Relaxed structures from a DFT study of these cases:
- an O vacancy with added S near the interface of amorphous HfO2 on amorphous InGaZnO4
- an O vacancy near the interface of amorphous HfO2 on amorphous InGaZnO4

They can include metastable forms and reference structures, such as a clean host or a free molecule. Learned potentials proposed many of the starting structures, and made any amorphous part.

A periodic cell (Ga20Hf40In20O159SZn20, charge +3, net moment 1 μB), relaxed in HSE06:
260
Lattice="11 0 0 0 11 0 0 0 26.3517" pbc="T T T"
O 7.899 1.023 0.01
O 6.125 8.402 0.061
In 1.75 9.318 0.27
O 5.195 0.083 0.474
O 4.468 5.723 0.469
Ga 0.919 4.352 0.73
O 3.488 8.295 0.679
In 9.49 2.197 0.867
O 10.423 5.624 0.916
Zn 5.266 2.009 1.009
O 0.236 8.004 1.129
O 7.702 9.79 1.493
Zn 7.061 7.593 1.605
O 7.255 5.497 1.689
In 4.856 9.607 1.844
In 1.933 1.076 1.947
O 1.905 5.438 1.944
In 9.754 9.607 1.872
O 0.79 10.333 1.865
O 0.9 2.921 2.045
Zn 7.306 0.595 2.064
O 3.715 2.182 2.217
In 3.679 6.652 2.206
O 6.675 2.459 2.339
Ga 9.049 5.555 2.289
O 8.863 7.51 2.324
Ga 0.7 6.804 2.471
O 9.277 0.911 2.631
O 9.289 3.7 2.642
O 5.413 7.798 2.748
Zn 6.182 4.263 2.76
Zn 2.968 3.81 2.887
O 3.243 10.488 2.851
O 2.023 7.871 3.14
O 4.549 4.952 3.444
O 5.913 10.886 3.42
Ga 1.652 9.661 3.58
Zn 4.293 0.975 3.726
O 10.522 5.972 3.653
Zn 8.17 2.523 3.82
In 0.163 3.901 3.8
O 10.378 9.368 3.936
O 1.259 0.691 4.09
O 7.742 6.038 4.478
In 9.182 7.675 4.516
In 10.238 0.457 4.58
O 2.058 4.099 4.594
In 5.885 7.218 4.684
Ga 6.889 10.427 4.883
O 3.787 6.956 4.962
O 7.332 8.694 5.005
O 6.862 3.282 5.101
O 10.266 2.704 5.195
O 8.239 0.697 5.262
O 3.816 1.748 5.418
O 2.137 9.549 5.432
In 3.708 4.937 5.497
Ga 7.333 4.878 5.842
In 2.069 0.709 6.061
Zn 5.498 2.223 6.088
Ga 3.093 8.149 6.124
O 5.715 5.687 6.279
O 6.071 0.159 6.391
O 9.963 7.621 6.457
O 0.014 10.823 6.489
Zn 0.448 8.891 6.713
O 4.787 8.621 6.801
Ga 10.676 3.178 6.923
Ga 7.804 1.063 7.093
O 8.392 4.998 7.34
O 0.123 4.894 7.382
O 1.88 7.586 7.366
O 3.352 4.614 7.523
Ga 4.916 10.286 7.534
O 1.045 2.027 7.58
Ga 9.802 6.209 7.572
O 9.245 2.259 7.729
Zn 5.649 7.076 7.659
O 6.506 2.302 7.787
O 3.197 10.919 7.761
Zn 1.79 5.754 7.955
O 8.503 10.789 8.243
In 10.493 0.535 8.393
O 7.266 7.356 8.654
In 7.849 3.576 8.862
O 0.667 9.731 8.894
Zn 2.176 2.391 9.048
O 5.785 10.545 9.127
Ga 4.283 4.696 9.154
O 4.615 6.595 9.24
In 7.577 9.255 9.205
O 10.319 6.879 9.293
Ga 2.438 10.19 9.29
Zn 5.592 1.544 9.489
O 3.979 2.875 9.622
O 6.144 4.565 9.935
O 2.468 5.654 9.952
O 9.383 4.13 10.113
Ga 10.939 8.499 10.057
O 3.673 9.105 10.097
O 2.169 0.656 10.343
O 10.252 1.117 10.408
O 7.354 2.102 10.416
In 6.363 6.689 10.534
Ga 3.249 7.323 10.504
O 9.291 9.257 10.585
O 1.33 3.071 10.732
Ga 9.685 5.822 10.688
O 1.424 8.017 11.079
O 6.538 8.858 11.067
Ga 5.034 10.027 11.125
In 8.467 0.561 11.226
O 5.045 0.904 11.333
Ga 1.757 4.742 11.367
O 8.223 6.523 11.457
In 3.328 2.011 11.636
In 10.427 3.013 11.55
Zn 6.425 3.362 11.572
Zn 0.783 0.394 11.695
O 0.044 5.294 11.852
O 4.565 6.814 11.877
O 3.244 4.067 12.219
In 8.563 8.403 12.421
O 0.127 9.865 12.595
Ga 4.343 5.323 12.907
Ga 1.026 8.293 12.948
O 4.444 9.69 12.865
O 7.98 10.587 12.915
O 10.553 1.474 13.029
O 7.728 2.199 13.128
O 5.858 4.266 13.128
O 2.336 1.06 13.226
O 10.371 7.454 13.339
S 8.575 3.481 13.445
O 2.068 6.638 13.366
O 0.791 3.805 13.714
Zn 5.538 8.405 13.653
O 7.269 7.785 13.842
Zn 10.002 10.673 13.904
Hf 0.289 5.705 14.04
Zn 3.214 10.454 14.085
Hf 1.046 2.025 14.526
Hf 7.064 0.712 14.637
O 1.919 8.844 14.625
O 4.143 5.453 14.767
O 5.343 2.021 14.868
O 9.582 5.501 15.134
Zn 8.036 6.71 15.145
Hf 3.012 7.162 15.236
Hf 5.487 4.023 15.282
O 4.758 8.139 15.43
O 8.624 10.627 15.36
O 0.303 0.142 15.537
O 10.492 2.52 15.796
O 1.362 5.971 15.784
O 5.807 10.695 15.797
O 7.939 2.095 15.854
O 2.403 2.526 15.94
O 7.027 5.052 16.006
O 3.052 10.823 16.001
Hf 9.036 3.919 16.247
Hf 9.58 0.899 16.574
Hf 4.385 1.275 16.567
Hf 1.374 9.728 16.622
O 7.67 7.736 16.795
O 4.786 3.467 17.031
Hf 5.968 8.985 17.002
O 2.494 7.854 17.141
O 10.764 8.101 17.118
O 10.993 4.345 17.433
Hf 1.784 3.262 17.708
Hf 0.823 6.479 17.698
O 5.764 1.256 18.038
O 8.508 4.603 17.991
O 5.247 7.326 18
O 10.088 10.495 17.959
Hf 6.904 5.98 18.09
Hf 9.04 8.618 18.212
O 9.251 2.01 18.274
O 7.411 9.878 18.272
O 3.282 1.968 18.374
O 1.95 10.277 18.369
O 4.84 9.831 18.527
O 2.216 5.064 18.634
O 0.758 2.073 18.917
Hf 5.152 2.962 19.147
Hf 3.588 8.291 19.051
O 8.133 7.052 19.228
Hf 10 3.787 19.288
O 5.948 4.802 19.259
O 10.664 5.917 19.362
O 1.627 7.582 19.558
Hf 6.272 0.082 19.713
Hf 9.856 0.592 19.681
Hf 2.537 0.64 19.811
O 10.036 8.594 19.991
O 6.812 2.234 20.165
O 4.527 1.125 20.412
O 8.712 4.668 20.546
Hf 1.485 5.686 20.528
O 4.2 7.284 20.64
O 3.004 9.723 20.581
O 8.232 10.888 20.6
O 0.545 0.064 20.685
O 4.23 3.76 20.837
O 0.505 4.006 20.821
O 9.68 2.239 20.859
Hf 9.314 6.595 20.941
Hf 0.753 8.988 21.079
O 2.284 1.926 21.424
O 6.017 9.84 21.431
Hf 7.541 3.408 21.641
Hf 4.625 5.583 21.81
O 0.247 6.934 21.776
O 7.939 7.764 21.821
Hf 0.421 2.24 21.951
O 6.565 5.155 22.162
O 2.54 5.803 22.18
Hf 4.187 9.159 22.308
Hf 7.958 9.701 22.329
Hf 4.141 2.232 22.355
O 10.152 9.472 22.529
O 2.114 8.602 22.594
O 4.048 0.121 22.842
O 6.161 2.357 22.845
O 9.02 5.666 22.882
O 5.102 7.339 23.099
O 8.638 2.94 23.287
O 4.184 4.194 23.304
O 0.626 0.795 23.472
Hf 7.29 6.686 23.52
O 0.404 3.37 23.578
Hf 1.551 6.94 23.579
O 8.546 0.045 23.915
O 7.312 8.715 24.05
O 3.248 1.997 24.281
Hf 9.701 4.393 24.374
Hf 10.411 10.392 24.366
O 3.975 9.21 24.506
O 6.135 0.278 24.564
Hf 7.239 2.025 24.61
O 0.107 5.988 24.656
O 2.998 6.317 24.778
Hf 4.138 0.188 24.898
O 5.923 5.796 24.852
O 0.655 8.592 24.907
Hf 1.225 2.011 25.052
Hf 4.055 4.352 25.273
O 8.504 6.3 25.27
Hf 4.642 7.407 25.354
O 5.579 2.997 25.701
O 8.277 3.57 25.679
Hf 7.325 10.005 25.742
O 10.789 0.77 25.908
Hf 10.169 7.262 25.904
O 9.329 9.223 25.86
O 10.781 3.325 25.976
O 2.308 3.653 26.026
O 2.397 0.36 26.143
Zn 7.035 4.978 26.215

A periodic cell (Ga20Hf40In20O159SZn20, charge +2), relaxed in HSE06:
260
Lattice="11 0 0 0 11 0 0 0 26.3517" pbc="T T T"
O 7.898 1.014 0.01
O 6.125 8.39 0.059
In 1.753 9.31 0.27
O 5.194 0.079 0.469
O 4.462 5.718 0.464
Ga 0.917 4.349 0.734
O 3.49 8.288 0.681
In 9.487 2.192 0.871
O 10.415 5.61 0.914
Zn 5.272 2.007 1.017
O 0.244 7.993 1.128
O 7.687 9.782 1.496
Zn 7.059 7.58 1.604
O 7.25 5.479 1.701
In 4.858 9.604 1.841
In 1.928 1.072 1.948
O 1.904 5.441 1.939
In 9.75 9.619 1.865
O 0.794 10.326 1.859
Zn 7.311 0.591 2.063
O 0.904 2.922 2.051
O 3.714 2.174 2.215
In 3.682 6.645 2.209
O 6.692 2.451 2.333
Ga 9.046 5.545 2.29
O 8.868 7.506 2.301
Ga 0.702 6.802 2.476
O 9.298 0.877 2.608
O 9.287 3.686 2.655
O 5.414 7.796 2.746
Zn 6.202 4.247 2.824
O 3.24 10.481 2.845
Zn 2.964 3.802 2.884
O 2.021 7.87 3.142
O 4.541 4.946 3.438
O 5.9 10.888 3.406
O 10.517 5.967 3.647
Ga 1.65 9.66 3.582
Zn 4.277 0.966 3.733
Zn 8.17 2.507 3.843
In 0.161 3.896 3.812
O 10.379 9.367 3.928
O 1.259 0.686 4.089
O 7.736 6.056 4.46
In 9.183 7.679 4.503
In 10.238 0.449 4.588
O 2.057 4.109 4.585
In 5.881 7.253 4.693
Ga 6.883 10.445 4.867
O 3.782 6.967 4.95
O 7.342 8.717 4.982
O 6.814 3.327 5.053
O 8.221 0.741 5.219
O 10.265 2.684 5.192
O 3.799 1.752 5.413
O 2.135 9.555 5.431
In 3.713 4.947 5.486
Ga 7.324 4.901 5.827
In 2.058 0.707 6.077
Zn 5.476 2.242 6.093
Ga 3.093 8.157 6.122
O 5.718 5.721 6.268
O 6.059 0.179 6.363
O 9.973 7.612 6.433
O 0.008 10.825 6.498
Zn 0.441 8.895 6.717
O 4.793 8.644 6.771
Ga 10.671 3.151 6.93
Ga 7.788 1.061 7.079
O 0.14 4.878 7.302
O 8.401 4.995 7.305
O 1.876 7.579 7.35
O 3.371 4.596 7.5
Ga 9.825 6.188 7.538
Ga 4.933 10.3 7.538
O 1.032 2.007 7.6
O 9.231 2.242 7.722
Zn 5.65 7.105 7.657
O 6.503 2.314 7.767
O 3.207 10.928 7.764
Zn 1.794 5.735 7.921
O 8.514 10.726 8.122
In 10.448 0.519 8.431
O 7.254 7.391 8.649
In 7.838 3.591 8.847
O 0.676 9.739 8.9
Zn 2.158 2.374 9.078
O 5.822 10.57 9.107
Ga 4.272 4.703 9.153
O 4.581 6.611 9.202
O 10.365 6.835 9.245
In 7.61 9.282 9.234
Ga 2.443 10.211 9.298
Zn 5.586 1.571 9.535
O 3.965 2.881 9.64
O 6.147 4.63 9.903
O 2.45 5.623 9.893
O 9.432 4.133 10.012
Ga 10.964 8.453 10.028
O 3.672 9.102 10.073
O 2.165 0.664 10.368
O 7.277 2.209 10.432
O 10.111 1.085 10.451
In 6.333 6.731 10.517
Ga 3.227 7.309 10.474
Ga 9.672 5.809 10.642
O 9.326 9.146 10.556
O 1.22 3.047 10.69
O 1.441 7.974 11.059
O 6.521 8.854 11.062
Ga 5.004 9.986 11.144
O 5.035 0.834 11.332
Ga 1.684 4.71 11.277
In 8.303 0.713 11.383
O 8.207 6.493 11.424
Zn 0.72 0.401 11.64
In 10.357 3.015 11.601
Zn 6.64 3.687 11.636
In 3.379 2.017 11.67
O 0.025 5.32 11.844
O 4.513 6.778 11.834
O 3.14 4.071 12.181
In 8.587 8.375 12.405
O 0.187 9.856 12.59
Ga 4.185 5.343 12.925
Ga 1.053 8.286 12.941
O 4.404 9.62 12.877
O 8 10.471 12.937
O 10.666 1.426 13.048
O 7.845 1.999 13.142
S 8.458 3.538 13.192
O 5.655 4.244 13.159
O 2.448 1.104 13.292
O 10.387 7.464 13.338
O 2.089 6.655 13.384
O 0.819 3.824 13.735
Zn 5.566 8.422 13.69
O 7.262 7.721 13.798
Zn 10.033 10.665 13.888
Hf 0.293 5.71 14.032
Zn 3.225 10.459 14.104
Hf 1.075 2.037 14.508
Hf 7.108 0.733 14.664
O 1.915 8.852 14.659
O 4.083 5.465 14.806
O 5.385 2.026 14.905
Zn 8.03 6.713 15.142
O 9.601 5.549 15.158
Hf 5.468 4.045 15.264
Hf 3.015 7.183 15.267
O 8.671 10.646 15.375
O 4.775 8.144 15.461
O 0.341 0.158 15.566
O 10.533 2.545 15.814
O 1.356 5.989 15.79
O 5.826 10.691 15.817
O 7.987 2.125 15.859
O 2.441 2.513 15.961
O 7.018 5.068 15.99
O 3.082 10.806 16.035
Hf 9.055 3.939 16.197
Hf 9.625 0.92 16.58
Hf 4.397 1.282 16.57
Hf 1.383 9.738 16.632
O 7.672 7.752 16.793
O 4.79 3.479 17.047
Hf 5.975 8.998 17.021
O 10.774 8.105 17.132
O 2.503 7.847 17.174
O 0.012 4.355 17.448
Hf 1.799 3.26 17.705
Hf 0.827 6.475 17.697
O 8.517 4.587 17.958
O 5.256 7.331 18.023
O 10.107 10.496 17.968
O 5.774 1.262 18.053
Hf 6.909 5.976 18.075
Hf 9.049 8.622 18.208
O 9.258 1.993 18.299
O 7.423 9.883 18.297
O 3.294 1.975 18.395
O 1.969 10.259 18.395
O 2.225 5.07 18.647
O 4.851 9.838 18.559
O 0.773 2.064 18.913
Hf 5.159 2.972 19.141
Hf 3.591 8.303 19.063
O 8.147 7.044 19.215
Hf 9.998 3.778 19.272
O 5.962 4.813 19.268
O 10.665 5.921 19.368
O 1.633 7.587 19.587
Hf 6.274 0.089 19.725
Hf 9.852 0.578 19.692
Hf 2.538 0.645 19.816
O 10.033 8.601 20
O 6.816 2.242 20.176
O 4.532 1.128 20.427
O 8.71 4.664 20.532
Hf 1.478 5.68 20.527
O 3.004 9.729 20.603
O 8.228 10.893 20.624
O 0.549 0.065 20.697
O 4.214 7.311 20.666
O 4.233 3.764 20.837
O 0.498 4 20.82
O 9.681 2.235 20.866
Hf 9.313 6.59 20.934
Hf 0.762 8.985 21.079
O 2.286 1.931 21.433
O 6.02 9.839 21.45
Hf 7.553 3.409 21.645
Hf 4.628 5.585 21.803
O 0.24 6.93 21.785
O 7.938 7.755 21.824
Hf 0.42 2.239 21.953
O 6.565 5.153 22.164
O 2.542 5.806 22.176
Hf 4.191 9.152 22.311
Hf 7.961 9.693 22.335
Hf 4.146 2.233 22.353
O 10.15 9.469 22.538
O 2.111 8.6 22.606
O 4.044 0.121 22.848
O 6.165 2.359 22.851
O 9.016 5.647 22.88
O 5.108 7.333 23.114
O 8.644 2.931 23.295
O 4.185 4.197 23.302
O 0.627 0.792 23.477
Hf 7.291 6.676 23.525
O 0.405 3.369 23.582
Hf 1.546 6.935 23.577
O 8.546 0.042 23.923
O 7.324 8.705 24.059
O 3.255 2.004 24.288
Hf 9.698 4.39 24.382
Hf 10.412 10.388 24.37
O 3.977 9.206 24.511
O 6.135 0.271 24.562
Hf 7.245 2.016 24.609
O 0.103 5.986 24.662
O 2.994 6.311 24.776
Hf 4.138 0.186 24.897
O 5.926 5.784 24.858
O 0.65 8.588 24.911
Hf 1.225 2.008 25.054
Hf 4.053 4.343 25.27
O 8.504 6.287 25.272
Hf 4.64 7.396 25.354
O 5.583 2.997 25.707
O 8.277 3.561 25.686
Hf 7.321 9.998 25.745
O 10.789 0.767 25.911
Hf 10.164 7.256 25.914
O 9.329 9.223 25.873
O 10.781 3.318 25.981
O 2.305 3.65 26.029
O 2.396 0.356 26.14
Zn 7.016 4.952 26.231

A periodic cell (Ga20Hf40In20O159SZn20, charge +1, net moment 1 μB), relaxed in HSE06:
260
Lattice="11 0 0 0 11 0 0 0 26.3517" pbc="T T T"
O 7.896 1.02 0.03
O 6.113 8.389 0.068
In 1.764 9.3 0.248
O 5.214 0.06 0.459
O 4.432 5.702 0.467
Ga 0.906 4.341 0.724
O 3.487 8.275 0.685
In 9.511 2.173 0.883
O 10.42 5.596 0.9
Zn 5.3 1.993 1.014
O 0.258 7.974 1.118
O 7.675 9.766 1.51
Zn 7.051 7.516 1.576
O 7.24 5.43 1.695
In 4.883 9.573 1.829
In 9.748 9.604 1.848
O 0.804 10.296 1.842
In 1.927 1.046 1.932
O 1.902 5.409 1.936
O 0.874 2.882 2.016
Zn 7.335 0.58 2.081
O 3.716 2.14 2.184
In 3.682 6.623 2.223
Ga 9.043 5.504 2.255
O 8.864 7.463 2.261
O 6.697 2.412 2.37
Ga 0.696 6.77 2.459
O 9.333 0.816 2.582
O 9.281 3.647 2.639
O 5.427 7.759 2.739
Zn 2.968 3.775 2.826
O 3.252 10.453 2.817
Zn 6.24 4.207 2.874
O 2.018 7.83 3.129
O 4.55 4.885 3.416
O 5.895 10.85 3.382
Ga 1.671 9.624 3.548
O 10.511 5.925 3.623
Zn 4.285 0.943 3.711
In 0.158 3.854 3.801
Zn 8.199 2.481 3.898
O 10.384 9.306 3.898
O 1.269 0.643 4.068
O 2.057 4.047 4.526
O 7.739 5.992 4.455
In 9.187 7.619 4.47
In 10.247 0.381 4.56
In 5.894 7.215 4.691
Ga 6.897 10.392 4.82
O 3.791 6.907 4.877
O 7.366 8.67 4.948
O 10.205 2.617 5.136
O 6.797 3.293 5.074
O 8.226 0.692 5.175
O 3.808 1.712 5.395
In 3.718 4.889 5.426
O 2.167 9.495 5.389
Ga 7.32 4.863 5.854
In 2.083 0.63 6.05
Zn 5.481 2.174 6.109
Ga 3.115 8.085 6.069
O 6.064 0.12 6.304
O 5.736 5.724 6.273
O 9.977 7.517 6.399
O 0.029 10.731 6.443
O 4.826 8.565 6.71
Zn 0.461 8.802 6.651
Ga 10.631 3.03 6.889
Ga 7.794 0.941 7.058
O 0.176 4.751 7.139
O 8.409 4.903 7.317
O 1.884 7.468 7.259
O 3.364 4.511 7.399
Ga 9.875 6.04 7.443
O 1.005 1.907 7.537
Ga 4.973 10.221 7.495
O 9.229 2.113 7.724
Zn 5.689 7.085 7.685
O 3.245 10.834 7.701
O 6.529 2.179 7.785
Zn 1.788 5.635 7.875
O 8.564 10.528 7.945
In 10.452 0.356 8.389
O 7.176 7.387 8.846
O 0.768 9.603 8.802
In 7.828 3.443 8.914
Zn 2.13 2.323 8.984
Ga 4.274 4.598 9.038
O 5.869 10.499 9.037
O 10.499 6.607 9.134
O 4.605 6.504 9.16
In 7.704 9.274 9.282
Ga 2.519 10.131 9.257
Zn 5.617 1.543 9.531
O 3.91 2.817 9.526
O 6.121 4.452 9.65
O 2.466 5.537 9.802
Ga 0.111 8.223 9.845
O 9.537 4.038 9.877
O 3.787 9.038 10.025
O 2.106 0.618 10.226
O 10.007 0.797 10.419
Ga 3.345 7.209 10.408
O 9.513 8.86 10.444
In 6.391 6.33 10.507
O 7.366 2.047 10.584
Ga 9.788 5.681 10.602
O 1.229 3.008 10.67
O 1.568 7.861 10.943
Ga 5.043 10.04 11.107
O 4.848 0.853 11.183
Ga 1.703 4.693 11.245
O 6.894 9.57 11.235
In 10.262 2.725 11.346
Zn 0.627 0.239 11.416
O 8.282 6.33 11.376
In 3.255 2.076 11.555
In 8.045 0.355 11.683
O 0.143 5.424 11.836
O 4.674 6.666 11.783
O 3.229 4.134 12.081
Zn 6.734 2.956 12.253
In 8.738 8.216 12.348
O 1.242 10.014 12.74
Ga 1.302 8.2 12.827
O 4.378 9.541 12.78
O 10.857 1.417 12.932
S 8.813 3.853 13.031
Ga 4.304 5.267 12.99
O 8.986 10.145 13.003
O 6.864 1.202 13.197
O 10.581 7.58 13.243
O 5.751 4.158 13.345
O 2.602 1.442 13.385
O 2.237 6.655 13.417
O 7.245 7.667 13.631
Zn 5.584 8.471 13.714
Zn 3.046 10.551 13.722
O 0.979 3.958 13.84
Zn 10.599 10.535 13.772
Hf 0.344 5.798 14.067
Hf 1.053 2.153 14.456
O 4.169 5.488 14.852
O 1.707 8.603 14.882
Hf 6.631 1.144 15.11
Zn 8.042 6.951 15.158
O 9.699 5.808 15.283
Hf 3.065 7.174 15.361
O 0.224 0.106 15.516
O 4.877 2.245 15.522
Hf 5.636 4.159 15.501
O 4.827 8.162 15.492
O 10.202 2.595 15.595
O 7.418 2.944 15.617
O 2.904 10.692 15.652
O 8.184 0.117 15.752
O 1.43 5.944 15.881
O 5.472 10.745 15.99
O 7.105 5.468 16.063
O 2.169 2.333 16.193
Hf 8.973 4.183 16.205
Hf 9.662 0.932 16.59
Hf 1.369 9.727 16.569
O 7.73 8.095 16.693
Hf 3.916 0.989 16.825
Hf 5.974 9.077 17.043
O 10.761 8.162 17.18
O 2.514 7.917 17.283
O 5.288 4.287 17.506
O 10.888 4.349 17.459
Hf 0.799 6.548 17.715
Hf 1.67 3.338 17.815
O 8.344 4.518 18.049
O 10.17 10.523 17.992
O 5.622 1.379 18.104
O 5.257 7.406 18.076
O 2.255 10.809 18.056
Hf 6.68 5.888 18.216
Hf 8.989 8.675 18.225
O 9.195 1.988 18.264
O 7.386 9.963 18.426
O 3.296 2.294 18.516
O 4.806 9.914 18.591
O 2.168 5.16 18.69
O 0.689 2.126 19.005
O 8.103 7.063 19.145
Hf 3.609 8.346 19.117
Hf 5.148 3.125 19.218
Hf 9.881 3.816 19.287
O 10.615 5.962 19.36
O 1.606 7.661 19.629
Hf 6.224 0.193 19.74
Hf 9.794 0.612 19.698
O 5.878 5.105 19.849
Hf 2.495 0.759 19.873
O 9.982 8.63 20.045
O 6.784 2.344 20.195
O 4.469 1.172 20.484
O 2.878 9.804 20.529
O 0.516 0.079 20.649
O 8.659 4.737 20.572
Hf 1.419 5.725 20.555
O 4.258 7.468 20.745
O 8.187 10.987 20.69
O 9.614 2.289 20.848
O 0.424 4.061 20.849
O 4.111 3.761 20.878
Hf 9.263 6.666 20.917
Hf 0.725 9.023 21.115
O 2.217 1.986 21.512
O 5.983 9.905 21.477
Hf 7.546 3.463 21.698
Hf 4.716 5.593 21.701
O 0.209 6.965 21.807
O 7.875 7.791 21.83
Hf 0.344 2.318 21.977
O 2.587 5.886 22.125
Hf 4.18 9.148 22.326
Hf 7.909 9.733 22.346
Hf 4.122 2.268 22.384
O 6.574 5.137 22.361
O 2.106 8.637 22.607
O 10.118 9.509 22.558
O 3.984 0.134 22.865
O 6.17 2.363 22.871
O 9.023 5.702 22.897
O 5.13 7.372 23.142
O 8.695 2.94 23.288
O 4.199 4.233 23.284
O 0.577 0.838 23.477
O 0.422 3.43 23.598
Hf 7.293 6.703 23.579
Hf 1.558 6.949 23.563
O 8.533 0.112 23.937
O 7.35 8.749 24.09
O 3.278 2.049 24.33
Hf 9.688 4.439 24.4
Hf 10.388 10.416 24.382
O 3.968 9.211 24.52
O 6.129 0.28 24.559
Hf 7.295 1.991 24.59
O 0.118 6.011 24.667
O 2.983 6.31 24.77
Hf 4.133 0.192 24.897
O 5.931 5.819 24.907
O 0.641 8.613 24.899
Hf 1.218 2.027 25.053
Hf 4.04 4.336 25.245
O 8.517 6.291 25.298
Hf 4.626 7.388 25.36
O 5.603 3.035 25.738
O 8.273 3.559 25.666
Hf 7.294 10.011 25.775
O 10.797 0.778 25.928
Hf 10.166 7.274 25.911
O 9.329 9.251 25.893
O 10.766 3.318 25.967
O 2.289 3.66 26.021
O 2.391 0.356 26.123
Zn 6.921 4.838 26.253
